compound, space group, system, functional, remark, result
Y3Pt2Ga9, #71, "structure optimized with r2SCAN, axes chosen so that c > b > a", LAK + Boltzmann transport with a constant mean free path, the same calculation in r2SCAN missed its lab check; a component's sign depends on the scattering that is assumed; so anisotropic that a polycrystal's value can lie far from the mean, ordinary weak-field Hall coefficient at 295 K (negative if electron-like) (field along a) 5.07 ×10⁻¹⁰ m³/C; ordinary weak-field Hall coefficient at 295 K (negative if electron-like) (field along b) 1.50 ×10⁻¹⁰ m³/C; ordinary weak-field Hall coefficient at 295 K (negative if electron-like) (field along c) -0.677 ×10⁻¹⁰ m³/C; ordinary weak-field Hall coefficient at 295 K (negative if electron-like) (averaged over directions) 1.97 ×10⁻¹⁰ m³/C
reaction Ti(CH3)Cl3(g) + 7/2 SiH3N(CH3)2(g) → TiSi2(s) + 7/2 CH3NCH2(g) + 3/2 SiCl2(g) + 13/2 H2(g) + CH4(g), -, -, rev-vdW-DF2, "this method missed its lab check, putting depositions too far uphill", electronic reaction energy 5.75 eV; reaction free energy with each gas at 1 bar (200 °C) 0.29 eV; reaction free energy with each gas at 1 bar (300 °C) -0.69 eV; reaction free energy with each gas at 1 bar (400 °C) -1.67 eV
a-InGaZnO4 obtained at a quenching rate of 270 K ps⁻¹, -, "O atom (bonded to 1 In, 2 Ga and 1 Zn; 2.88 Å from the defect) at interstitial H (charge -1; as a hydroxyl; nearest metals Ga at 2.2 Å, Ga at 2.3 Å, Ga at 2.6 Å, Zn at 2.7 Å and Ga at 2.8 Å)", HSE06 on r²SCAN geometries, "such values missed their lab check; a learned potential made the glass; metals trap two of the electrons, and in HSE06 such forms are almost never as stable as charge +1; includes a lasting rearrangement of the glass", quadrupole coupling C_Q of ¹⁷O -3.66 MHz
"methylated amorphous SiO2 (a model of SiOCH), with 2.8 Si-CH3 and 1.4 OH per nm²", -, "reaction O-H* + Ru(dmbd)(CO)3 → O-Ru(CO)3(dmbd·H)* (Ru(dmbd)(CO)3 = tricarbonyl(2,3-dimethylbutadiene)ruthenium) at a full inhibitor layer of acetic acid (bound by AcOH + OH* → C2H3O2* + H2O; 0.7 per nm²), 1.45 nm² cell", ωB97M-V//r²SCAN+rVV10, not checked against measurements; one patch of a glass that a learned potential made; the slab may have a lower form, reaction energy (from the separated reactants to the adsorbed products) 1.43 eV
reaction WF6* + B* → WF5* + BF* on the W(110) surface, -, -, rev-vdW-DF2, DFT didn't follow the whole path, W-F distance in the transition state (breaking bond) 2.00 Å; F-B distance in the transition state (forming bond) 2.85 Å; magnitude of the transition state's imaginary frequency (rigid slab) 83 cm-1; net Bader charge on the adsorbate in the transition state -1.84 e; zero-point correction to the forward barrier 0.02 eV
a-InGaZnO (In:Ga:Zn = 3:1:2), -, "In atom (bonded to 5 O; 3.68 Å from the defect) at an O vacancy (charge 0; the missing O was bonded to 4 In; nearest metals In at 1.7 Å, In at 2.1 Å, In at 2.2 Å, In at 2.4 Å and Ga at 3.4 Å)", DFT-r2SCAN, "such values missed their lab check, which had only other elements; a learned potential made the glass; includes a lasting rearrangement of the glass", quadrupole coupling C_Q of ¹¹⁵In 133 MHz; field-gradient asymmetry η 0.69
reactant complex (RC) for the ligand-exchange reaction SiF4 + AlCl3 → SiClF3 + AlCl2F in the gas phase, -, spin singlet, ωB97X-D3(BJ), -, entropy at 298 K and 1 bar relative to the separated reactants -129.3 J/(mol K); total Hirshfeld charge on the first reactant's atoms 0.18 e
reaction CCHCHO* + O* → CCHCO* + OH* on the Co(0001) surface, -, -, r²SCAN+rVV10//rev-vdW-DF2, the same calculation in rev-vdW-DF2 missed its lab check, activation barrier from the separately adsorbed reactants 1.20 eV
rutile TiO2, -, "(101) film at -1% biaxial strain, space group P21/c, the ideal rutile cell's axes", PBEsol on r²SCAN+rVV10 geometries, not checked against measurements, mean Born effective charge of Ti along a 6.39 e; mean Born effective charge of Ti along b 6.34 e; mean Born effective charge of Ti along c 7.60 e; mean Born effective charge of O along a -3.20 e; mean Born effective charge of O along b -3.17 e; mean Born effective charge of O along c -3.80 e
"fluorinated wurtzite ZnO(10-10), with 11.9 F per nm²", -, "reaction Zn* + 2 F* + H2(g) → Zn vacancy + ZnHF(g) + HF(g) at a top Zn atom (originally bonded to 4 F and 1 O), 1.34 nm² cell", r²SCAN+rVV10, "this method missed its lab check on which materials etch; the surface is metastable, as it has a lower form", overall reaction energy per atom removed 3.01 eV
hexagonal La2O3, P-3m1, "Sb on La's site, in its lowest form at each charge", DFT-HSE06, not checked against measurements, "relaxation volume (charge +2, Fermi level at the valence band top) 1.6 Å³; relaxation volume (charge +2, Fermi level at the conduction band bottom) 3.2 Å³; slope of the formation energy with tensile biaxial strain in the (001) plane (charge +2, Fermi level at the valence band top) 144 meV/%; slope of the formation energy with tensile strain under uniaxial stress along [100] (charge +2, Fermi level at the valence band top, minimum over orientations) 20 meV/%; slope of the formation energy with tensile strain under uniaxial stress along [100] (charge +2, Fermi level at the valence band top, maximum over orientations) 27 meV/%"
gas-phase dissociation PH2(NEtMe) → PH(NEtMe) + H, -, -, CCSD(T)//ωB97X-D3(BJ), not checked against measurements, bond dissociation energy at 0 K 3.13 eV
beta-Ga2O3, -, "Fe dopant on a Ga site neighboring an interstitial H atom, charge +1, spin 5/2, on the Ga site with 6 O at a mean 2.00 Å, about Cs symmetry, nucleus: Ga with 6 O at 1.93 to 2.08 Å, 3.06 Å from the atom with the most spin, mean of 2 alike", DFT-HSE06, the isotropic part lacks core polarization, principal ⁶⁹Ga hyperfine value (smallest in size) 2.93 MHz; principal ⁶⁹Ga hyperfine value (middle in size) 3.21 MHz; principal ⁶⁹Ga hyperfine value (largest in size) 5.30 MHz
SiO2 film on the Si(001) substrate in model 2, -, "Si atom (bonded to 1 O at 1.61 Å, 1 Cl at 2.26 Å and 2 Si at 2.39 to 2.40 Å; bonded to the added Cl; 1.5 Å into the Si from the interface) at a regular Si-Si bond with added Cl (charge +1; 1.5 Å into the Si from the interface) in a stack", r²SCAN ΔSCF on HSE06 geometries, "atoms' shifts narrowly missed their lab check; one small model of the interface; the named bond stays whole, and another breaks; the frozen core made Si's shifts 12% too large in test molecules", core-level Si 2p binding-energy shift (relative to the same atom without the defect) 0.72 eV
SiC, #186, "Si vacancy at the C core of the Frank partial of vacancy type, 4H, 1/4[0001] Burgers vector, ⟨11-20⟩ line, (0001) fault, lowest core configuration found, one defect per 12.3 Å of dislocation line", DFT-r2SCAN, this method missed its lab check in Si; a neighbour fills the vacancy at the core or in the bulk, "binding energy to the dislocation (positive if they attract, Fermi level at mid-gap, charge 0 at the core and +1 in the bulk) 3.87 eV; binding energy to the dislocation (positive if they attract, charge +2) 3.08 eV; binding energy to the dislocation (positive if they attract, charge +1) 3.39 eV; binding energy to the dislocation (positive if they attract, charge 0) 4.30 eV; binding energy to the dislocation (positive if they attract, charge -1) 3.92 eV"
amorphous In-Ga-Zn oxide (In:Ga:Zn = 5:1:6), -, "O atom (neighbours Ga at 1.86 Å (which has 4 O), Zn at 1.99 Å (4 O), Zn at 2.05 Å (4 O), Zn at 2.14 Å (4 O)), defect-free, quenched sample 3, 1 eV broadening, energy scale calibrated to ZnO's measured peak", r²SCAN with half a core hole, such values missed their lab check; a learned potential made the glass, onset of the O K-edge absorption (where the cross-section reaches 0.25 Mb) 532.51 eV; centroid of the O K-edge absorption (over 528 to 548 eV) 538.64 eV; peak energy of the O K-edge absorption (the only peak) 535.5 eV